At the DFT (r2SCAN) level, the (110) surface of Al2CoCu (space group P4/mmm) (8.0 Å film) shows a work function of 4.79 eV. At the r²SCAN+D3(BJ)-ATM level, a (001) slab of MnP-type palladium monogermanide (12.4 Å film) (remark: doubtful) shows a DOS near E_F (about ±0.2 eV) of 0.386 states/eV per atom. At the HSE06@PBE level, SnPtS4 (space group P2/m) shows a calculated minimum vertical band gap of 1.695 eV. According to DFT (r2SCAN), Zr substituting for Hf (site 1 of 3) in Hf5TiN6 (space group P4/mmm) (20% Zr) has a unit-cell edge length a of 3.172 Å, a unit-cell edge length c of 13.51 Å and a ⟨d⟩ from the doped site to its 6 NNs of 2.270 Å. At the DFT (PBEsol) level, a (11-20) slab of ZnCdSe₂ (space group R3m, No. 160) (4.1 Å film) shows an IP of 5.78 eV. According to DFT (PBE), Hg₅Se₂Te₃ (space group C2, No. 5) has an average volume per atom of 34.4 Å3/atom. At the hybrid DFT (HSE06) level, W₂SSe₃ (space group P3m1, No. 156) shows a calculated widest DOS gap near the Fermi level E_F of 1.492 eV and a calculated E_LUMO − E_HOMO of 1.492 eV. According to PBE+D3(BJ), a neutral Ga-on-In antisite in GaInS₂ (space group P-6m2, No. 187) (32-atom cell, from the pure elements) has an energy of formation of -0.30 eV. As measured, PbSe (Fm-3m) has an electron affinity of 4.2 eV. At the DFT-LDA level, an isolated sheet of lead monoselenide (PbSe) (space group Cmcm, No. 63) (2 layers) shows a CBM depth below vacuum of 3.76 eV. At the RPBE level, magnesium silicon nitride (MgSiN₂) (space group P3m1, No. 156) shows an average volume per atom of 11.4 Å3/atom. At the HSE06@PBE level, a (100) slab of ZnMg₄S₅ (space group C2/m, No. 12) (15.9 Å film) shows a calculated minimum vertical band gap of 2.343 eV. At the DFT (PBEsol) level, a (010) slab of NiCoGeSi (space group Pmc2₁, No. 26) (11.6 Å film) shows a DOS near E_F (about ±0.2 eV) of 0.363 states/eV per atom. According to DFT (r2SCAN), the neutral Ta vacancy in rhombohedral TaBiBa₂O₆ (40-atom cell) (remark: doubtful: the moment doesn't fit the electron count, so bands are partly filled on this k-mesh) has a cell spin magnetic moment of 0.750 μ_B and a largest single-site spin moment (m_max) of 0.087 μ_B. At the DFT-LDA level, NbTaTiC₃ (space group I4mm, No. 107) shows a DOS near E_F (about ±0.4 eV) of 0.317 states/eV per atom. As measured, NiSi2 (Fm-3m) has a = 5.395 Å (fluorite) and a density of 4.83 g/cm³ (cubic, 298 K). At the DFT (PBEsol) level, nickel disilicide (NiSi₂) (space group Fm-3m, No. 225) shows a unit-cell edge length a of 5.388 Å, a D_calc of 4.878 g/cm3, a mean NN distance of 2.333 Å and a minimum distance between any two atoms of 2.333 Å. According to rev-vdW-DF2, a (010) slab of NbTaHfC₃ (space group Imm2, No. 44) (4.5 Å film) has a DOS near E_F (about ±0.2 eV) of 0.384 states/eV per atom. Experimentally, bulk Ca2SnO4 (Pbam) has a band gap of 5.05 eV. At the DFT (PBEsol) level, the (010) surface of Ca2SnO4 (space group Pbam) (14.5 Å film) shows a calculated energy band gap of 2.76 eV. At the PET-MAD-S 1.6+D3(BJ) (machine-learned potential) level, MoW₃S₆O₂ (space group Cm, No. 8) shows a Hill shear modulus of 37.57 GPa, a Young's modulus (Voigt–Reuss–Hill average) of 92.68 GPa, a highest Γ-point phonon frequency of the simulation cell of 572.3 cm⁻¹, a mixing enthalpy with respect to Imm2 W₃MoS₈ and Imm2 W₃MoO₈ of 35.90 meV atom⁻¹ and a Hill-averaged Poisson ratio of 0.234. According to PBE+D3(BJ), WReSe4 (space group Cm) has an average volume per atom of 19.7 Å3/atom. According to DFT (PBE), the neutral B vacancy (site 2 of 3) in LaB₁₂Pb (space group P4/mmm, No. 123) (28-atom cell, from the pure elements) (remark: doubtful: it includes the strain energy of another functional's geometry) has an energy of formation of 3.34 eV. At the rigid-ion Morse (force field) level, Mg3ZnO4 (space group Pm-3m) shows a Hill shear modulus of 103.5 GPa, a Young's modulus (Voigt–Reuss–Hill average) of 258.7 GPa, a mixing enthalpy with respect to Fm-3m MgO and Fm-3m ZnO of 2.530 meV atom⁻¹, a Hill-averaged Poisson ratio of 0.251, a longitudinal sound velocity v_l (polycrystalline) of 8.345 km s⁻¹ and a speed of sound (shear waves, polycrystal) of 4.815 km s⁻¹. At the DFT (r2SCAN) level, the neutral S vacancy (next to 4 Bi and 2 Sb) in a sheet of Bi₃SbS₃Te₃ (20-atom cell) (remark: doubtful) shows a CBM depth below vacuum of 4.42 eV. According to DFT (PBE), a (001) slab of barium monosilicide (BaSi) (space group Cmcm, No. 63) (10.2 Å film) has a DOS near E_F (about ±0.2 eV) of 0.682 states/eV per atom. According to PBE+D3(BJ), the neutral Se vacancy (site 4 of 4) in Mo₃WSe₈ (space group Pmm2, No. 25) (24-atom cell) has an average displacement of first-nearest-neighbor atoms away from the defect site of -0.067 Å and a maximum host-atom displacement of 0.083 Å.